Simulation summary

We ran r2SCAN+rVV10 on the reaction MoO2Cl2 → MoO2Cl* + Cl* on a-HfO$_2$ (F coverage: 6.7 nm⁻²) (surface cell area 1.19 nm²) (remark: this method missed its lab check on barriers; includes a rearrangement of the surface; one patch of a glass that a learned potential made; the slab has a lower form) and found that its ΔE‡ (from the adsorbed state) is 1.31 eV.
When the reaction N-H* + MoOCl4 → N-MoCl4(OH)* on low-cristobalite SiO$_2$(101) carrying 4.9 surface-bound NH$_2$ species per nm² (1.63 nm² supercell, gas pressure 10 Pa) is calculated with transition-state theory on rev-vdW-DF2//r2SCAN+rVV10 (remark: this method missed its lab check on sticking probabilities; includes a surface proton's move; other bonds change too; the product can fall back, so it assumes a further step that takes 1 s; the saddle may be that of another motion; the slab has a lower form; the surface is metastable, as it has a lower form; with estimated vibrations), the log10 of the net turnover frequency in s⁻¹ at 150 °C, neglecting competing reactions is -17.2, the log10 of the net turnover frequency in s⁻¹ at 250 °C, neglecting competing reactions is -16.7, the log10 of the net turnover frequency in s⁻¹ at 350 °C, neglecting competing reactions is -16.4 and the log10 of the net turnover frequency in s⁻¹ at 450 °C, neglecting competing reactions is -16.1.
We ran transition-state theory on rev-vdW-DF2//r2SCAN+rVV10 on the reaction Ru(EtCp)2 → Ru(EtCp)* + EtCp* (Ru(EtCp)2 = bis(ethylcyclopentadienyl)ruthenium) at a full inhibitor layer of 1,3-diisopropylimidazol-2-ylidene (bound by IiPr → IiPr*; 1.3 per nm²), less one molecule per cell, on pristine Cu(111) (1.48 nm² supercell, gas pressure 10 Pa) (remark: not checked against measurements; with estimated vibrations) and found that its Arrhenius activation energy referenced to the adsorbed state at 250 °C is 2.11 eV, its lg(k/s⁻¹) for the reaction starting from the adsorbed state, 250 °C is -6.4, its log10 k$_r$ (reverse reaction, k$_r$ in s⁻¹) at 250 °C is -0.8 and its log10 of the reactive uptake coefficient at 250 °C is -15.9.
When the reaction [C8H17S]* + Ru(tmm)(CO)3 → [C8H17S]Ru(tmm)(CO)2* + CO (Ru(tmm)(CO)3 = tricarbonyl(trimethylenemethane)ruthenium) at a full inhibitor layer of 1-octanethiol (bound by OctSH → C8H17S* + ½ H2; 5.6 per nm²), less one molecule per cell, on bare TiN(100) (1.78 nm² cell, gas at 10 Pa) is calculated with transition-state theory on rev-vdW-DF2//r2SCAN+rVV10 (remark: not checked against measurements; from a constrained structure, not a true saddle; its electronic state is in doubt; the reference layer relaxed to a lower form; with estimated vibrations), the Arrhenius activation energy referenced to the adsorbed state at 250 °C is 3.41 eV and the lg(k/s⁻¹) for the reaction starting from the adsorbed state, 250 °C is -21.6.
We ran transition-state theory on optB88-vdW//r2SCAN+rVV10 on the reaction [C6H6N]* + MoO2Cl2 → Cl* + [C6H6N]MoO2Cl* at a full inhibitor layer of aniline (bound by aniline → C6H6N* + ½ H2; 4.0 per nm²) on Ru(0001), with a quarter layer of O in hcp hollows (2×2) (1.76 nm² cell, gas at 10 Pa) (remark: not checked against measurements; from a constrained structure, not a true saddle; with estimated vibrations) and found that its lg(k/s⁻¹) for the reaction starting from the adsorbed state, 400 °C is 1.8.
We ran optB88-vdW//r2SCAN+rVV10 on the reaction HfCp2Cl2 → C10H9Cl2Hf* + H* (by C-H scission; HfCp2Cl2 = dichlorobis(cyclopentadienyl)hafnium) at a full inhibitor layer of aniline (bound by aniline → C6H6N* + ½ H2; 2.7 per nm²), less one molecule per cell, on bare W(110) (1.48 nm² cell) (remark: not checked against measurements) and found that its energy of the transition state with respect to the separated reactants is -0.66 eV, its ΔE‡ (from the adsorbed state) is 0.48 eV, its change in transition-state energy due to the inhibitor (inhibited − uninhibited, most favorable site on each) is 0.88 eV and its reaction energy with the products still adsorbed, referenced to the separated reactants is -1.50 eV.